Computed values

RbKC2 [Pnma, #62], (0 1 0) face, 11.4 Å film by HISS -> ionisation energy 4.72 eV
γ′-TaCo3, Au substituting for Ta (Au_Ta), 1 in 8 by r2SCAN+rVV10 -> electronic DOS in a window of about ±0.4 eV centered on the Fermi energy 0.731 states/eV per atom, spin polarization near E_F -81.14 %, total spin moment per cell 18.11 Bohr magnetons, largest local spin magnetic moment μ_spin 1.164 Bohr magnetons
pyrite-type PbO2, Cu substituting for Pb (Cu_Pb), 1 in 8 by r²SCAN -> total spin moment per cell 0.969 Bohr magnetons, largest local spin magnetic moment μ_spin 0.578 Bohr magnetons
L12 UAl3, neutral U self-interstitial (U_i), 32-atom cell, U-rich by SevenNet-l3i5 (machine-learned potential) -> formation enthalpy 0.13 eV
NbNi2Al5 [C2/m, #12], Fe substituting for Ni (Fe_Ni), 1 in 8 by optB86b-vdW (remark: doubtful: it includes the strain energy of another functional's geometry) -> energy of substitution 0.38 eV
MgS2O7 [P-1, #2], vanadium substituting for S (4-fold site), 1 in 8 by r²SCAN -> energy of substitution -1.41 eV
Cd2SeTe [P4/nmm, #129], (1 0 0) face, 8.3 Å film by PBEsol+D3(BJ) -> ionisation energy 4.85 eV
CuInSTe [Cc, #9], Sb substituting for Te (Sb_Te), 1 in 8 by PBEsol -> energy of substitution 0.92 eV
Ti3TaSn2 [P-3m1] by WC -> electronic DOS in a window of about ±0.4 eV centered on the Fermi energy 0.840 states/eV per atom
Ag4TeO5 [I4/m], (001) surface, 7.8 Å film by HISS -> theoretical bandgap energy 2.05 eV
stannite Ag2ZnSnS4 by PBEsol -> E_form -0.38 eV atom⁻¹
SrCo2GeN [Cmcm, #63] by r²SCAN -> average volume per atom 14.3 Å³/atom
FeCo4 [I4/m] by WC (remark: doubtful: it includes the strain energy of another functional's geometry) -> E_form 0.05 eV atom⁻¹
Cs6Ca6SeI17 [Cm, #8] by PBEsol -> largest local spin magnetic moment μ_spin 0.615 Bohr magnetons
Mn2FePtPd8 [Cm, #8] by PET-OMat-S (machine-learned potential) -> bulk elastic modulus 154 GPa
BaGa2O4 [Ama2, #40], Ge substituting for Ga (Ge_Ga), 1 in 12 by optB88-vdW (remark: doubtful: it includes the strain energy of another functional's geometry) -> energy of substitution 1.76 eV
Bi6WO12 [R-3], P substituting for O (next to 1 W), 1 in 24 by HSE06 (remark: doubtful: the cell isn't fully relaxed) -> theoretical max. energy gap near E_F 1.606 eV, theoretical E_LUMO − E_HOMO 1.606 eV, total spin moment per cell 1 Bohr magnetons, largest local spin magnetic moment μ_spin 0.503 Bohr magnetons
W2TiVO8 [Imm2, #44], (1 0 0) face, 10.1 Å film by PBEsol -> electronic DOS in a window of about ±0.2 eV centered on the Fermi energy 0.389 states/eV per atom, spin polarization near E_F 8.23 %, largest local spin magnetic moment μ_spin 0.612 Bohr magnetons
LiMgInO3 [Imm2, #44], S substituting for O (S_O) (site 3 of 3), 1 in 15 by B3PW91 -> theoretical max. energy gap near E_F 3.938 eV, theoretical E_LUMO − E_HOMO 3.938 eV
Ta3IrRh2 [P4/mmm], (101) surface, 8.3 Å film by HSE06 -> vacuum work function 4.32 eV
Sr2PdAg [Fm-3m, #225], (1 1 0) face, 13.2 Å film by HISS -> theoretical bandgap energy 0.00 eV
SnGe2Si2 [Imm2], neutral Ge-on-Sn antisite (site 2 of 2), 30-atom cell by LDA -> theoretical E_LUMO − E_HOMO 0.121 eV
Ir3CuZn4 [I4/mmm, #139], (1 0 0) face, 6.3 Å film by HSE06 -> theoretical bandgap energy 0.00 eV
Sr3Cu9Al2 [C2/m], Fe substituting for Cu (4-fold site), 1 in 18 by PBEsol (remark: doubtful) -> total spin moment per cell 1.753 Bohr magnetons
Co2PtNi2 [I4/mmm, #139] by PET-OMat-S (machine-learned potential) -> average volume per atom 11.9 Å³/atom
MgPt6Bi [P4/mmm, #123], Co substituting for Pt (Co_Pt) (next to 4 Mg and 8 Pt), 1 in 24 by PBEsol -> energy of substitution 0.82 eV
Ti2SiAs3 [P-4m2], Hf substituting for Ti, 1 in 8 by HSE06 -> electronic DOS in a window of about ±0.4 eV centered on the Fermi energy 0.262 states/eV per atom
Y2Sc2O [P4/mmm, #123], neutral Sc vacancy (V_Sc) (12-fold site), 30-atom cell, from the pure elements by r²SCAN -> formation enthalpy 1.81 eV
A-site-ordered perovskite LaRu4Cu3O12, P substituting for O (P_O), 1 in 24 by PBEsol -> energy of substitution 2.88 eV
ScNi2B2C, (100) slab, about 8 Å thick (on the ordered crystal's own axes) by PBEsol -> a-axis lattice constant 3.349 Å, unit-cell parameter b 10.56 Å, mean nearest-neighbour (NN) spacing 1.795 Å, thickness between the outermost atoms 6.757 Å
Sc6In2O [Fm-3m, #225], (1 1 1) face, 10.3 Å film by LDA -> vacuum work function 4.04 eV
LuHf2In5 [Cmmm] by PET-OMAD-S (machine-learned potential) -> VRH shear modulus G 34.98 GPa, Hill Young's modulus E_H 92.04 GPa, ω_max(Γ) of the simulation cell 165.4 cm⁻¹, alloy formation enthalpy from the Cmmm parent compounds Lu3In5 and Hf3In5 60.44 meV/atom, VRH Poisson's ratio 0.316, speed of sound (longitudinal, polycrystalline) 3.530 km s⁻¹